Computed values

formula, system, functional, remark, result
sphalerite ZnSe, "N at an interstitial site, under the most favourable growth conditions for the dopant, Δμ_N = -1.03 eV relative to the elemental phase", r²SCAN with HSE06 band edges, a lower state may be missing; an unsure finite-size correction; not checked against measurements, charge-state -3 formation energy (EF at the VB maximum) 12.26 eV
Al-substituted polar orthorhombic HfO2 with Al on 12.5% of cation sites and 3.12% of the O sites vacant to compensate it, "zero stress, single Hf28Al4O62 SQS, single domain, axis 1 ∥ long axis, axis 3 ∥ P (fluorite reference)", r²SCAN, not checked against measurements; a more distorted form of the stress-free polar phase is lower, piezoelectric constant e33 -2.43 C/m2; piezoelectric constant e31 -2.36 C/m2; piezoelectric constant e32 -1.32 C/m2; piezoelectric constant e15 -0.08 C/m2; piezoelectric constant e24 0.47 C/m2
the gas-phase dissociative electron attachment e⁻ + GeHEt2 → GeHEt + C2H5⁻, -, ωB97M-V//ωB97X-D3(BJ), not checked against measurements, minimum energy thermochemically required for the reaction at 0 K 2.14 eV
amorphous Ga-Zn mixed oxide with a molar Ga-to-Zn ratio of 1:2, "O atom (bonded to 1 Ga and 3 Zn; 3.65 Å from the defect) at an O vacancy holding one H (charge +1; as H on metal; the missing O was bonded to 4 Zn; nearest metals Zn at 1.8 Å, Zn at 2.0 Å, Zn at 2.5 Å, Zn at 3.0 Å and Ga at 3.0 Å)", r²SCAN, "not checked against measurements; a learned potential made the glass; without the cell's charged background, about 0.2 eV higher per unit of positive charge; with the core hole its sign may differ", initial-state O 1s core-level binding energy shift relative to the O average in the defect-free film 0.40 eV; initial-state O 1s core-level binding energy shift relative to the same atom in the defect-free structure -0.06 eV